TaVRu2 (P4/mmm), (110) surface, 6.2 Å film | PBE | density of states within about 0.2 eV of the Fermi level 1.017 states/eV per atom
Ni3RuSi8 (Pm-3m) | PBEsol (remark: doubtful: it includes the strain energy of another functional's geometry) | energy of formation -0.44 eV/atom
Co2NiSi6 (P-3m1) | PET-OMat-S (machine-learned potential) | volume 12.9 Å³/atom
Cu4OSe (P-43m) | PBEsol (remark: doubtful: the cell is unstable against strain in DFT) | elastic constant C11 93.19 GPa | elastic constant C12 86.62 GPa | elastic constant C44 -2.34 GPa
HfWCN (P3m1), Nb replacing Hf (Nb_Hf), 1/9 substitution | PW91 | density of states within about 0.4 eV of the Fermi level 0.358 states/eV per atom
NaBeAs (P63/mmc), Fe replacing Be (Fe_Be), 1/8 substitution | r2SCAN | substitution energy 1.46 eV
TiFeO3 (R3c) | LAK | computed widest gap near the Fermi level 1.651 eV | computed gap between filled and empty levels 0.402 eV
rocksalt columbium carbide (Fm-3m), (001) slab, 9.0 Å thick film | PBE | surface energy 1.42 J/m2; vs measured: NbC (Fm-3m): mean surface energy = 2.35 J/m²
CoPt2Ni (Pmmm), (110) slab, 8.7 Å thick film | PBE | work function 5.24 eV
Mn3NiF8 (P2/m), neutral Mn monovacancy (V_Mn) (site 2 of 2), 24 atoms per supercell | PBEsol | computed widest gap near the Fermi level 0.401 eV | computed gap between filled and empty levels 0.000 eV
BeZnSe2 (P3m1), (11-20) slab, 5.8 Å thick film | RPBE | computed band gap 2.89 eV
wurtzite InN (P63mc), (10-10) surface, 9.3 Å film | PBE | ionization energy 5.11 eV
AuGaAl (R-3m), neutral Al self-interstitial (Al_i), 24 atoms per supercell | PBEsol | density of states within about 0.4 eV of the Fermi level 0.282 states/eV per atom
InBP2 (R3m), Te substituting for P (4-fold site), 1 in 14 | LAK | density of states within about 0.4 eV of the Fermi level 0.205 states/eV per atom
NbWMo2S8 (Pmm2) | r2SCAN+D3(BJ) (remark: doubtful) | density of states within about 0.4 eV of the Fermi level 0.252 states/eV per atom
Y3ScIn2N6 (Pmmm) | PBEsol | density 6.503 g/cm³ | mean distance to the nearest neighbour 2.346 Å | lattice constant a 3.360 Å | lattice constant b 4.727 Å | lattice constant c 10.05 Å | mean distance from Sc to its 6 nearest neighbours 2.315 Å